Calculated properties

PbAgNaBr4 [Imma] | r2SCAN+rVV10 | mean on-site interatomic force constant (IFC) for Na 33 N/m | mean on-site interatomic force constant (IFC) for Ag 41 N/m | mean on-site interatomic force constant (IFC) for Pb 65 N/m | mean on-site interatomic force constant (IFC) for Br 46 N/m
NH4NaPO3F·H2O [Pc], conduction electrons | r2SCAN+SOC | Seebeck coefficient (1e+18 cm⁻³ doping, 300 K) -410 uV/K | Seebeck coefficient (1e+19 cm⁻³ doping, 300 K) -219 uV/K | Seebeck coefficient (1e+20 cm⁻³ doping, 300 K) -71 uV/K
MgGeO3 (magnesium metagermanate) [P2_1/m], T = 300 K | r2SCAN+rVV10 | 50% quantile of the κ_L-weighted phonon frequency distribution for a 100 nm grain size 131 cm-1 | 90% quantile of the κ_L-weighted phonon frequency distribution for a 100 nm grain size 294 cm-1
InAsSe3 [Cmc2_1] | r2SCAN and r2SCAN+rVV10 | highest polar LO phonon frequency 253 cm-1